Computed values

compound & space group & case & theory & distance between Br and its nearest neighbor Si in the 0 charge state [Å] & distance of the Br atom from the lattice site, charge 0 [Å] \\
\hline
GeSi3 & P-4m2 & Br on the Ge site, atomically ordered alloy & DD-RSH-CAM & 2.54 & 0.47 \\
zinc-blende GeSi & - & Br on the Ge site & r²SCAN & 2.55 & 0.61 \\